First-principles data

Formula, Space group, System, Functional, Remark, Result
"substrate-free Hf0.5Zr0.5O2 film with a thickness of 5 cation layers, cut parallel to the (111) plane of the polar Pca21 crystal", -, "P ∥ c, alternating Hf/Zr planes, 4 O_ads (peroxo) per face per 45 Å²", r2SCAN+rVV10, not checked against measurements, separation of cation layers 1 and 2 (layer 1 at the face with positive polarization charge) 3.055 Å; separation of cation layers 2 and 3 (layer 1 at the face with positive polarization charge) 2.961 Å; separation of cation layers 3 and 4 (layer 1 at the face with positive polarization charge) 2.968 Å; separation of cation layers 4 and 5 (layer 1 at the face with positive polarization charge) 3.067 Å
the reaction 7 Al(CH3CH(CH2)CH3)3(g) + TiBr4(g) → Al3Ti(s) + 4 Al(CH3CH(CH2)CH3)2Br(g) + 13 CH3C(CH2)CH3(g) + 13/2 H2(g), -, -, rev-vdW-DF2, "this method missed its lab check, putting depositions too far uphill", ΔE_rxn (electronic) 7.49 eV; Gibbs free energy of reaction at 200 °C and 1 bar partial pressure of each gas -5.39 eV; Gibbs free energy of reaction at 300 °C and 1 bar partial pressure of each gas -7.68 eV; Gibbs free energy of reaction at 400 °C and 1 bar partial pressure of each gas -9.99 eV
gaseous CHBr3, -, name: tribromomethane, r2SCAN-D4//ωB97X-D3(BJ), this method's mean absolute error is over its lab check's limit, vertical ionisation energy (VIE) 9.84 eV
a shorted capacitor of tetragonal (P4mm) BaTiO3 (001) between Al(001) electrodes, -, "17 cation planes thick, ending in TiO2, fcc Al strained to fit the film, abrupt single-domain model, planes counted from the interface that the polarization points away from", r2SCAN+rVV10, not checked against measurements, Bader charge averaged over the cations in cation plane 13 2.27 e; Bader charge averaged over the cations in cation plane 14 1.56 e; Bader charge averaged over the cations in cation plane 15 2.25 e; Bader charge averaged over the cations in cation plane 16 1.56 e; Bader charge averaged over the cations in cation plane 17 1.91 e
non-crystalline InGaZnO4 formed by cooling at 270 kelvin per picosecond, -, "O atom (bonded to 3 Ga; to 1 In and 3 Ga without the defect; 2.44 Å from the defect) at an O vacancy (charge +2; the missing O was bonded to 1 In and 2 Ga; nearest metals Ga at 2.1 Å, In at 2.2 Å, Ga at 2.4 Å, Zn at 3.0 Å and Ga at 3.0 Å)", LAK on r2SCAN geometries, such values missed their lab check; a learned potential made the glass; includes a lasting rearrangement of the glass, C_Q (e²qQ/h) of ¹⁷O 3.41 MHz
zirconium disilicide (ZrSi2), Cmcm, "H trapped at a vacancy of Zr, H coordinated by 1 Si and 1 Zr", DFT (r2SCAN), "it has a very soft mode at the vacancy, so its vibrations are rough", "ħω_min of the three H normal modes (frozen host) 28 meV; H LVM energy (middle of 3 modes, fixed host) 142 meV; highest vibrational mode energy ħω of H (host atoms fixed) 163 meV"
amorphous In-Ga-Zn oxide (In:Ga:Zn = 1:3:2), -, "H atom (of a hydroxyl; nearest O at 0.975 and 2.14 Å; its O has Ga at 1.90 Å (which has 4 O), Zn at 2.00 Å (4 O)) at an O vacancy holding two H (charge +2; as one H on metal and a hydroxyl; the missing O was bonded to 2 Ga and 1 Zn; nearest metals Ga at 1.9 Å, Ga at 2.0 Å, Zn at 2.9 Å, Ga at 3.3 Å and Ga at 3.3 Å)", HSE06 on r2SCAN geometries, "such values missed their lab check, which had only other elements; a learned potential made the glass", ²H C_Q 0.268 MHz; quadrupolar asymmetry 0.07
Si–Ge bond cleavage in SiH(OH)2-GeH3 (a cluster model of SiGe) by HF2⁻ in aqueous solution, -, "3 additional explicit water molecules, 1 M etchant, associative mechanism", r2SCAN-D4/SMD//B3LYP-D4, this method missed its lab check, "Gibbs free energy of the reactant complex relative to the separated reactants at 25 °C 3.9 kJ/mol; ΔG_TS1 relative to the sum of the isolated reactants (Si–F bond making, T = 25 °C) 41.3 kJ/mol; ΔG of the first intermediate (adduct) vs. separated reactants at 25 °C 19.4 kJ/mol; ΔG of TS2 vs. separated reactants (Si–Ge cleavage, 25 °C) 27.1 kJ/mol; Gibbs free energy of the second intermediate (bond cleaved, new group on the central atom) relative to the separated reactants at 25 °C 0.1 kJ/mol; Gibbs free energy of TS3 (3 H transfers) relative to the separated reactants at 25 °C -1.1 kJ/mol"
YZnSn, P63/mmc, relaxed using the r2SCAN functional, r2SCAN with spin–orbit coupling, -, average Fermi velocity 5.43 ×10⁵ m/s
non-crystalline HfO2 with 6.7 surface OH groups per square nanometer, -, "reaction O-H* + HfCp(OMe)3 → O-Hf(C5H5)(OMe)2* + MeOH (HfCp(OMe)3 = (cyclopentadienyl)trimethoxohafnium), A = 1.19 nm², P = 10 Pa", transition-state theory on optB88-vdW//r2SCAN+rVV10, r2SCAN+rVV10 missed its lab check on sticking probabilities; includes a surface proton's move; one patch of a glass that a learned potential made, log10 of the backward rate constant (s⁻¹) at 250 °C 13.0
the reaction RuO(dmbd)* → Ru(dmbd)* + O* on Ru(0001), -, "dmbd: 2,3-dimethylbutadiene", optB88-vdW//rev-vdW-DF2, this method puts whole depositions too far uphill, reaction energy with each species adsorbed separately -0.59 eV
gas-phase reaction W(NtBu)2(NMe2)2 + H2 → W(NtBu)2H(NMe2) + HNMe2, -, -, r2SCAN-D4//PBE0-D3(BJ), not checked against measurements, "heat of reaction at 298 K (ΔH, negative if exothermic) 62.0 kJ/mol"
"O vacancy near the interface of a HfO2 and SiO2 bilayer on Si(110), HfO2 outermost", -, "amorphous HfO2 side of the first SiO2/HfO2 boundary, interface 2, depth 2.9 Å, site coordinated to 4 Hf", HISS, one site in one model; one charge is only metastable; the glass itself may hold the carrier; the defect moves or rebonds away from this site; a nearby site is lower; a lower state of another sort isn't counted; a lower structure may be missing; the same calculation in HSE06 missed its lab check, +2/0 CTL with respect to the VBM of Si 2.30 eV
"H_i defect in amorphous In-Ga-Zn oxide, cation ratio In:Ga:Zn = 3:2:1", -, "N = 174 atoms, sample 1", HISS, a learned potential made the glass; not checked against measurements, "conduction band minimum minus the (+1/-1) transition level from the lowest formation energy over sites in each charge state (only the hydride included for -1) -0.55 eV; thermodynamic (+1/-1) level measured downwards from the conduction band minimum, with the site optimized separately for each charge state -0.31 eV"
"amorphous Si2N2O surface model with NH2, OH and NH groups at respective areal densities of 1.7, 3.4 and 3.4 nm⁻²", -, "reaction BuSH → SBu* + H* (by S-H scission, opening one of the surface's Si-N bonds; BuSH = butanethiol), A = 1.18 nm², P = 10 Pa", transition-state theory on HSE06-D3(BJ)//r2SCAN+rVV10, r2SCAN+rVV10 missed its lab check on sticking probabilities; its edge-sharing tetrahedra may be unusually reactive; one patch of a glass that a learned potential made; the slab has a lower form; with estimated vibrations, log10 of the rate constant from the adsorbed state in s⁻¹ at 250 °C -3.6
reaction Mo(CH2CHCH2)Cp(CO)2* + H* → MoCp(CO)2* + CH3CHCH2* on Mo(110), -, -, optB88-vdW//rev-vdW-DF2, "the same calculation in rev-vdW-DF2 missed its lab check; only an estimate, as no saddle converged", energy barrier measured from the isolated adsorbed reactants 1.60 eV
"initially bare Al(110), after adsorbing 1.1 N per nm²", -, "reaction N(g) → N(surface), 0.90 nm² cell", rev-vdW-DF2//r2SCAN+rVV10, r2SCAN+rVV10 missed its lab check, mean reaction energy between zero coverage and this coverage -6.41 eV
6-atom Mo nanocluster on β-Si3N4(10-10) whose surface holds 4.5 NH2 and 4.5 NH per nm², -, unreacted with the surface, HSE06+D3(BJ)//r2SCAN+rVV10, the same calculation in r2SCAN+rVV10 missed its lab check; may include a change of the surface itself; a lower flat form between the capping groups may have been missed, energy of the heaped or upright form less the flat-lying form -2.94 eV
freestanding monolayer 2H-WS2 with CN at the S site, -, -, rev-vdW-DF2, "a lower bound, as the guest's own compounds aren't counted; not checked against measurements", "zero-charge formation energy under tungsten-rich conditions, with carbon from graphite and nitrogen from N2 gas 2.43 eV; zero-charge formation energy under sulfur-rich conditions, with carbon from graphite and nitrogen from N2 gas 3.68 eV"
the aqueous reaction HF + Ti(NH2)3(NHTi(NH2)3) → TiF(NH2)3 + Ti(NH2)4, -, "undissociated molecules at 1 mol/L in pure water, no explicit solvent", ωB97M-V/C-PCM//B3LYP-D4, checked against only a few measurements, ΔG at 25 °C -99.6 kJ/mol
one Mn atom on free-standing pristine hexagonal bilayer SiO2, -, -, r2SCAN+rVV10, this method missed its lab check, "depth of the deepest binding site below the free-atom energy (positive if bound) 0.13 eV; ETS − E_free atom for penetration through the sheet 0.79 eV; energy change on moving one Mn atom from the bulk to its most stable site 3.32 eV; transition-state energy for passing through the sheet, relative to bulk Mn 4.24 eV"
gas-phase reaction BiH2Br → BiH2 + Br, -, -, a collision-limit estimate on PBE0-D3(BJ), not checked against measurements, upper bound on log10(k∞/s⁻¹) at 200 °C -12.0; upper bound on log10(k∞/s⁻¹) at 300 °C -7.2; upper bound on log10(k∞/s⁻¹) at 400 °C -3.8
lanthanum nickel carbide (LaNiC2), Amm2, "r2SCAN-relaxed structure, a < b < c", LAK, -, "product of bulk resistivity and electron mean free path for current along a, with constant mean free path 11.7 ×10⁻¹⁶ Ω m²; resistivity–mean free path product for transport along b, constant-λ approximation 18.7 ×10⁻¹⁶ Ω m²; product of bulk resistivity and electron mean free path for current along c, with constant mean free path 28.9 ×10⁻¹⁶ Ω m²; resistivity × mean free path (constant MFP, based on direction-averaged conductivity) 17.2 ×10⁻¹⁶ Ω m²"
(100) surface of δ-ZnCl2, -, "top Zn atom (originally bonded to 4 Cl) carrying 1 acac (the surface has 1 Cl fewer), 1.82 nm² surface cell", r2SCAN+rVV10, -, Bader charge of the Zn atom 1.24 e; combined Bader charge of the ligands -0.63 e; outward relaxation of the Zn atom -0.15 Å; shortest Zn–surface bond length 2.25 Å; number of unbroken bonds between the Zn atom and the surface 3